Crystal; Symmetry; System; Functional; Remark; Result
anatase TiO2; I41/amd; Y on Ti's site next to interstitial H, charge 0, C1 but nearly Cs symmetry, local vibrational mode: the highest of 2, mainly a stretch of O-H; r²SCAN; -; "fraction of the mode's kinetic energy localized on the defect's H atom 0.94; modal KE fraction (O neighbour, 0.97 Å from defect H) 0.06; vibration angle of the defect's H atom with respect to the c-axis 76 degrees"
cubic yttria; #206; O_i–Zr_Y center, charge -2, C1 symmetry, local vibrational mode: the highest of 2, mainly a stretch of Zr-O; r²SCAN; -; "fraction of the mode's kinetic energy localized on the defect's O atom 0.35; fraction of the mode's kinetic energy on one O atom 2.54 Å from the defect O atom 0.23; fraction of the mode's kinetic energy on one O atom 2.58 Å from the defect O atom 0.19; fraction of the mode's kinetic energy on one O atom 2.51 Å from the defect O atom 0.06; angle between ⟨111⟩ and the displacement of the defect O atom 9 degrees"
A-lanthana; -; V_O–Si_La center, charge +1, at a 4-fold site of O, C1 but nearly Cs symmetry, local vibrational mode: the 2nd highest of 3; r²SCAN; -; "proportion of the vibrational mode's kinetic energy carried by an O neighbour 1.71 Å away from the Si of the defect (greater share of 2 such neighbours) 0.29; modal KE fraction (O neighbour, 1.73 Å from defect Si) 0.25; fraction of the mode's kinetic energy on an O atom 1.71 Å from the defect's Si (smaller fraction of 2 such atoms) 0.24; fraction of the mode's kinetic energy localized on the defect's Si atom 0.19"
hexagonal gallium nitride; -; V_Ga–S_N center, charge -2, Cs symmetry, local vibrational mode: the 2nd highest of 4, in a phonon gap; r²SCAN; -; "fraction of the mode's kinetic energy localized on the defect's S atom 0.53; fraction of the mode's kinetic energy on a nearby N atom 0.11; fractional contribution to the mode kinetic energy from a Ga neighbour 2.24 Å away from the S of the defect 0.08; fractional contribution to the mode kinetic energy from a Ga neighbour 2.26 Å away from the S of the defect 0.05; vibration angle of the defect's S atom with respect to the c-axis 36 degrees"
cubic carbon (C); #227; C_i–Si_C center, charge +1, C1 but nearly Cs symmetry, local vibrational mode: the 3rd highest of 3, mostly of atoms other than the defect's C; r²SCAN; -; "fractional contribution to the mode kinetic energy from one C neighbor 1.30 Å from the defect's C 0.41; fractional contribution of a nearby carbon atom to the kinetic energy of the mode (greater of 2 such contributions) 0.38; fractional contribution of a nearby carbon atom to the kinetic energy of the mode (lesser of 2 such contributions) 0.11; fraction of the mode's kinetic energy localized on the defect's C atom 0.03"
4H-silicon carbide; -; F_i–Sc_Si center, 4H polytype, charge -2, Cs symmetry, local vibrational mode: the 2nd highest of 4, mostly of atoms other than the defect's F; r²SCAN; -; "fraction of the mode's kinetic energy on a C atom 2.24 Å from the defect's F atom (larger fraction of 2 such atoms) 0.59; kinetic energy fraction of the mode localized on the smaller contributor of the 2 C neighbors at 2.24 Å from the defect F 0.21; fractional contribution of a nearby silicon atom to the kinetic energy of the mode (greater of 2 such contributions) 0.07; fraction of the mode's kinetic energy localized on the defect's F atom 0.03; fractional contribution of a nearby silicon atom to the kinetic energy of the mode (lesser of 2 such contributions) 0.03"
β-silicon nitride; #176; Ti_Si–Mg_Si center, charge -1, C1 symmetry, local vibrational mode: the highest of 4, mostly of atoms other than the defect's Mg; r²SCAN; -; "modal KE fraction (N neighbour, 1.93 Å from defect Mg) 0.74; fractional contribution of a nearby silicon atom to the kinetic energy of the mode (greater of 2 such contributions) 0.09; fractional contribution of a nearby silicon atom to the kinetic energy of the mode (lesser of 2 such contributions) 0.07"
2H-molybdenum disulphide; -; Ti_Mo–O_S center, 2H polytype, at the measured lattice, charge 0, Cs symmetry, local vibrational mode: the 3rd highest of 4; r²SCAN; may lie within the host's longitudinal optical band; "fraction of the mode's kinetic energy localized on the defect's O atom 0.84; fractional contribution to the mode kinetic energy from a Ti neighbour 1.99 Å away from the O of the defect 0.06; fraction of the mode's kinetic energy on a Mo atom 2.04 Å from the defect's O atom (larger fraction of 2 such atoms) 0.04; kinetic energy fraction of the mode localized on the smaller contributor of the 2 Mo neighbors at 2.04 Å from the defect O 0.03; vibration angle of the defect's O atom with respect to the c-axis 83 degrees"
diamond-cubic germanium; #227; P_Ge–Al_Ge center, at the measured lattice, charge 0, C3v symmetry, local vibrational mode: the highest of 3, shared by the defect's Al and P; r²SCAN; -; "fraction of the mode's kinetic energy localized on the defect's P atom 0.48; fraction of the mode's kinetic energy localized on the defect's Al atom 0.47; angle between ⟨111⟩ and the displacement of the defect P atom 0 degrees"
2H-tungsten diselenide; #194; O_Se–Cl_Se center, 2H polytype, at the measured lattice, charge 0, Cs symmetry, local vibrational mode: the 3rd highest of 4; r²SCAN; -; "fraction of the mode's kinetic energy localized on the defect's O atom 0.91; fraction of the mode's kinetic energy localized on the defect's Cl atom 0.03; fractional contribution to the mode kinetic energy from a W neighbour 2.06 Å away from the O of the defect 0.03; vibration angle of the defect's O atom with respect to the c-axis 22 degrees"
α-quartz germania; #152; P_Ge–Hf_Ge center, charge +1, C1 symmetry, local vibrational mode: the 8th highest of 9, in a phonon gap; r²SCAN; -; "modal KE fraction (O neighbour, 1.52 Å from defect P) 0.29; proportion of the vibrational mode's kinetic energy carried by an O neighbour 1.55 Å away from the P of the defect (greater share of 2 such neighbours) 0.19; fraction of the mode's kinetic energy on an O atom 1.55 Å from the defect's P (smaller fraction of 2 such atoms) 0.15; fraction of the mode's kinetic energy localized on the defect's P atom 0.11; modal KE fraction (O neighbour, 1.53 Å from defect P) 0.11; fraction of the mode's kinetic energy on a nearby Hf atom 0.04"
tetragonal hafnium silicate (HfSiO4); #141; V_Si–P_Si center, charge 0, C1 symmetry, local vibrational mode: the 2nd highest of 2; r²SCAN; may lie within the host's longitudinal optical band; "fraction of the mode's kinetic energy localized on the defect's P atom 0.23; proportion of the vibrational mode's kinetic energy carried by an O neighbour 1.54 Å away from the P of the defect (greater share of 2 such neighbours) 0.11; modal KE fraction (O neighbour, 1.53 Å from defect P) 0.10; fraction of the mode's kinetic energy on an O atom 1.54 Å from the defect's P (smaller fraction of 2 such atoms) 0.09; modal KE fraction (O neighbour, 1.55 Å from defect P) 0.04; fraction of the mode's kinetic energy localized on the defect's O atom 0.04"